Within r²SCAN+rVV10, HgBeTe2 (I-42d) is found to have a D_calc of 6.94 g/cc, a signed distance to the hull of all other phases (positive above) of 13 meV per atom and a cohesion energy of 2.69 eV atom⁻¹.

CuHfF7 (copper hafnium fluoride) (P21) was studied in r²SCAN+rVV10, where its signed distance to the hull of all other phases (positive above) equals 46 meV per atom.

Ca2Ta2O7 (calcium tantalum oxide) (P21) was studied in HSE06 hybrid DFT, where its computed smallest direct band-gap energy E_g,dir equals 4.94 eV and its bandgap calculated with spin–orbit coupling (SOC) equals 4.88 eV.

Lu6Mg5Ge5O24 (I-42d) was studied in r2SCAN meta-GGA, where its shear modulus equals 84 GPa and its elastic modulus equals 213 GPa.

Cs6SnO (cesium tin oxide) (C2/m) was studied in r²SCAN+rVV10, where its shear modulus equals 1 GPa and its elastic modulus equals 3 GPa.

the Er-Mg-Ag compound ErMgAg (P-62m) was studied in r2SCAN meta-GGA, where its V/N equals 23 Å³/atom.

The (100) surface plane of A-site-ordered perovskite YCu3V4O12 was studied in r2SCAN meta-GGA, where its surface formation energy equals 1.3 J m-2.

ordered In0.25Ga0.75Te (I422) was studied in HSE06 hybrid DFT, where its computed bandgap energy equals 0.2 eV.

Ti5Nb3SnO (titanium niobium tin oxide) (C2221) was studied in DFT (PBEsol), where its bulk modulus K equals 156 GPa.

MgIn2N2 (R-3m) was studied in HSE06 hybrid DFT, where its computed smallest direct band-gap energy E_g,dir equals 1.13 eV and its bandgap calculated with spin–orbit coupling (SOC) equals 1.06 eV.

GdMnBi2 (P4/nmm) was studied in r2SCAN meta-GGA, where its D_calc equals 9.80 g/cc, its signed distance to the hull of all other phases (positive above) equals 54 meV per atom, its cohesion energy equals 3.47 eV atom⁻¹ and its electronic DOS g(E_F) equals 0.21 per eV per atom.

Within r2SCAN meta-GGA, the (001) surface of rock-salt LaTe (Fm-3m) is found to have a surface formation energy of 0.4 J m-2.

Li8Mn13O32 (lithium manganese oxide) (R32) was studied in r2SCAN meta-GGA, where its D_calc equals 4.03 g/cc, its signed distance to the hull of all other phases (positive above) equals 66 meV per atom, its cohesion energy equals 4.74 eV atom⁻¹ and its electronic DOS g(E_F) equals 0.19 per eV per atom.

Within r2SCAN meta-GGA, the He_i defect in RbScO2 (rubidium scandium oxide) (Pna21) is found to have a binding energy E_b of one inserted He atom of -0.46 eV, a change in cell volume induced by one extra helium atom of 5.3 Å^3 and a difference in total cell magnetic moment (with minus without one interstitial He atom) of 0.00 μB.

LiZn6IO4F12 (Pmmm) was studied in r²SCAN+rVV10, where its shear modulus equals 37 GPa and its elastic modulus equals 100 GPa.

Sr2PtO4 (strontium platinum oxide) (P-62m) was studied in HSE06 hybrid DFT, where its computed bandgap energy equals 2.4 eV.

Hf5Ir2Cu3AlSn4 (C2) was studied in r2SCAN meta-GGA, where its D_calc equals 10.95 g/cc, its signed distance to the hull of all other phases (positive above) equals -45 meV per atom and its cohesion energy equals 5.54 eV atom⁻¹.

Within r²SCAN+rVV10, PbIn2S4 (lead indium sulfide) (Pnma) is found to have a shear modulus of 29 GPa and an elastic modulus of 77 GPa.

Within r2SCAN meta-GGA, RbPtTe (rubidium platinum telluride) (P213) is found to have a magnetic moment of 0.0 Bohr magnetons per atom.

The (102) surface plane of V-Re compound V2Re (I4/mmm) was studied in r2SCAN meta-GGA, where its surface formation energy equals 3.5 J m-2.

Within r²SCAN+rVV10, KNa3Ga4Te8 (potassium sodium gallium telluride) (P21) is found to have a bulk modulus K of 24 GPa.

The (111) surface plane of thortveitite-type In2Ge2O7 (C2/m) was studied in r²SCAN+rVV10, where its surface formation energy equals 1.3 J m-2.

Na7CuSi8O8N8 (P1) was studied in r²SCAN+rVV10, where its computed bandgap energy equals 2.5 eV.

Pt2Ge5 (platinum germanide) (C2/c) was studied in r2SCAN meta-GGA, where its V/N equals 18 Å³/atom.